Computed values

| formula | system | method | minimum adsorbate–surface C–Rh distance [Å] | C–H bond length in the adsorbate [Å] | C–O bond length in the adsorbate [Å] | O–H bond length in the adsorbate [Å] |
|---|---|---|---|---|---|---|
| CHOH coadsorbed with EtCp on Rh(211) (EtCp preadsorbed at 1.7 nm⁻²) | A = 1.78 nm² | rev-vdW-DF2 | 2.04 | 1.11 | 1.36 | 1.00 |